binary-encounter-Bethe (BEB) theory on G0W0 levels//ωB97X-D3(BJ) predicts that gaseous SeF6 (name: selenium hexafluoride) (remark: not checked against measurements) has a total electron impact ionisation cross-section at 20 eV of 0.757 Å², a total electron impact ionisation cross-section at 30 eV of 3.58 Å², a total electron impact ionisation cross-section at 50 eV of 6.99 Å², a total electron impact ionisation cross-section at 70 eV of 8.58 Å², a total electron impact ionisation cross-section at 100 eV of 9.42 Å² and a total electron impact ionisation cross-section at 200 eV of 8.88 Å².